Simulation summary

formula & symmetry & experiment & functional & remark & calculated band-gap energy [eV] \\
\hline
Ca-In-Ga compound CaInGa$_{2}$ & P4/mmm & - & r²SCAN & - & 0.00 \\
cesium tin hydride CsSnH & P2$_{1}$/m & - & r²SCAN+rVV10 & - & 0.78 \\
C$_{10}$H$_{17}$N$_{3}$O$_{6}$ & P$\bar{1}$ & - & HSE & - & 1.88 \\
Y-Rh-Au compound Y$_{5}$Rh$_{2}$Au & I4/mcm & - & r²SCAN & - & 0.00 \\
Pr$_{5}$Si$_{2}$O$_{8}$(SeO$_{3}$)$_{3}$F & P$\bar{1}$ & - & HSE & 4f levels left out & 5.58 \\
Ra$_{3}$Fe$_{2}$CmO$_{9}$ & P$\bar{3}$m1 & - & HSE & - & 1.01 \\
NaCl-type rubidium iodide & - & band gap = 6.0 eV (rocksalt, 80 K, direct, Γ15(3/2)-Γ1 interband threshold, optical absorption) & HSE & - & 4.93 \\
scandium tungsten oxide Sc$_{6}$WO$_{12}$ & R$\bar{3}$ & - & GW (G₀W₀@r²SCAN) & - & 5.06 \\
Na3Ti2VO6 & P-1 & - & HSE & - & 1.79 \\
Mn$_{5}$(TeO$_{3}$)$_{4}$Cl$_{2}$ & P2$_{1}$/c & - & HSE & - & 3.78 \\
bismuth copper sulfide Bi$_{2}$CuS$_{4}$ & Pnma & - & HSE & - & 0.00 \\
magnesium iron gallium oxide MgFeGaO$_{4}$ & Imma & - & HSE & - & 3.12 \\
manganese vanadium fluoride MnVF$_{6}$ & P$\bar{1}$ & - & HSE & - & 2.24 \\
Ba5Ir2O9 & P321 & - & HSE & - & 1.48 \\
potassium sodium cobalt chloride KNaCoCl$_{4}$ & P2$_{1}$/m & - & HSE & - & 4.74 \\
Ca2IrZn7 & P-4m2 & - & r²SCAN & - & 0.00 \\